DFT results

- two-atom system of uncharged Co and Br in free space, lowest potential curve found, separated-atom asymptote set to zero: scalar-relativistic MP2 (remark: not checked against measurements) interatomic potential at 1.5 Å 6.702 eV, interatomic potential at 1.6 Å 2.573 eV, interatomic potential at 1.8 Å -1.542 eV, interatomic potential at 2 Å -3.006 eV